Calculated properties

Crystal	Space group	Method	Result
RhPtZnAl	P4mm	r²SCAN	ρλ along the worst axis 25.0 ×10⁻¹⁶ Ω m²
HfW2Mn9	R-3m	r²SCAN	ρλ along the worst axis 50.3 ×10⁻¹⁶ Ω m²
NiPtSi2	P4mm	r²SCAN	ρλ along the worst axis 20.4 ×10⁻¹⁶ Ω m²
1T-NbSe2	P-3m1	r2SCAN+rVV10	ρλ along the worst axis 33.7 ×10⁻¹⁶ Ω m²
Ti₂Rh₉Sn	P4/mmm	r²SCAN	ρλ along the worst axis 16.2 ×10⁻¹⁶ Ω m²
Hf₅Zn₄Al	P4/mmm	r²SCAN	ρλ along the worst axis 53.1 ×10⁻¹⁶ Ω m²
ordered Ta₀.₇₅Nb₀.₂₅Fe₂	R3m	r²SCAN	ρλ along the worst axis 11.3 ×10⁻¹⁶ Ω m²; current spin polarization 4 %
Hf7Bi	I4/mmm	r²SCAN	ρλ along the worst axis 21.7 ×10⁻¹⁶ Ω m²
TaW₄Cr	P4/mmm	r²SCAN	ρλ along the worst axis 11.1 ×10⁻¹⁶ Ω m²
HfZr3Sb4	R3	r²SCAN	ρλ along the worst axis 20.2 ×10⁻¹⁶ Ω m²
In₂TiTa₂Se₆	C2/m	r2SCAN+rVV10	ρλ along the worst axis 90.4 ×10⁻¹⁶ Ω m²
GdNiC₂	Amm2	r²SCAN	ρλ along the worst axis 67.4 ×10⁻¹⁶ Ω m²